DFT results

When a Zr atom (in C9H17N2Zr; bonded to 2 N and 5 C, and to 3 O of the surface) of the adsorbed product of the step O-H* + ZrCp(NMe2)3 → O-Zr(C5H5)(NMe2)2* + HNMe2 on hydroxylated m-ZrO2(001) slab with 7.5 bridge-bonded OH per nm² of surface (0.93 nm⁻² coverage) is calculated with PBEsol ΔSCF on r²SCAN+rVV10 geometries (remark: not checked against measurements; the product may have lower forms; less sure for a transition metal in a compound), the Zr 3d5/2 core-level shift (CLS) vs. gas-phase CpZr(NMe2)3 Zr bonded to 3 N and 5 C is 0.52 eV.